compound & symmetry & functional & remark & ΔE$_f$ [eV per atom] & lab value \\
\hline
Na$_3$Ag$_2$AuF$_6$ & C2/m & PBEsol & - & -1.77 & - \\
Ta$_3$TiV$_2$C$_6$ & P3m1 & optPBE-vdW & - & -0.66 & - \\
TiNbC2 & Pmm2 & MACE-MPA-0 (machine-learned potential) & - & -0.24 & - \\
SnS$_2$ (tin(IV) sulfide) & Pna2$_1$ & r²SCAN+D3(BJ)-ATM & - & -0.48 & SnS2 (P-3m1): formation enthalpy = -40 kcal/mol (298 K) \\
ZnGeO3 & P-1 & PBEsol & - & -1.54 & - \\
AgAlO$_2$ (silver aluminum oxide) & P3m1 & RPA@r²SCAN & - & -2.16 & - \\
LaAgPt$_2$Zn$_2$ & Cccm & r²SCAN+SOC & - & -0.67 & - \\
Hg5S4Se & Imm2 & PET-OMat-S (machine-learned potential) & - & -0.13 & - \\
ordered Ga$_{0.5}$In$_{0.5}$S & R3m & r2SCAN & - & -0.55 & - \\
Hf$_2$WGa$_3$ & R$\bar{3}$m & r²SCAN+SOC & - & -0.37 & - \\
NbW$_2$RuC$_4$ & Cmm2 & PBEsol & - & -0.13 & - \\
InGaAl3N5 & Imm2 & r2SCAN & - & -1.11 & - \\
ordered NbSe$_{0.5}$S$_{1.5}$ & P$\bar{3}$m1 & r²SCAN+rVV10 & - & -1.19 & - \\
K$_4$H$_4$TeS$_3$ & P1 & optB86b-vdW & doubtful: it includes the strain energy of another functional's geometry & -0.67 & - \\
HfSi$_4$C$_3$Ge$_2$ & Cm & HSE06 & - & 0.18 & - \\
Mg$_4$PdGa & I422 & rMS-RPBEl & - & -0.37 & - \\
MgScInS$_4$ & Imma & PBEsol & - & -1.34 & - \\
In$_5$Al$_2$As$_7$ & R3m & HSE06 & doubtful: it includes the strain energy of another functional's geometry & -0.42 & - \\
K$_2$PtSe$_2$ & Cmc2$_1$ & PBEsol & - & -0.88 & - \\
CGe$_3$Si & Imm2 & HSE06 & - & 0.47 & - \\
Ag$_2$CoSnS$_4$ & I$\bar{4}$2m & PET-OMat-S (machine-learned potential) & not the ground state & -0.23 & - \\
HfMoGa & I4mm & rSCAN & - & -0.26 & - \\
KCP & Cc & RPA@r²SCAN & - & 0.35 & - \\
K2MgSnS4 & I-42m & r²SCAN+D3(BJ)-ATM & - & -1.32 & - \\